First-principles data

Task: estimate the DFT-r2SCAN result for Zn2GaSi2As5 (C2, No. 5).
Answer: E_form -0.30 eV/atom

Q: What does r²SCAN+D4 give for LiCd(OH)3 (R3c, No. 161)?
A: The E_form is -1.32 eV/atom.

Task: estimate the DFT-PBE result for CsFeVO4 (I-4).
Answer: E_form -2.00 eV/atom

Task: estimate the DFT-r2SCAN result for NH5VSe2O7 (P21/m, No. 11).
Answer: E_form -1.11 eV/atom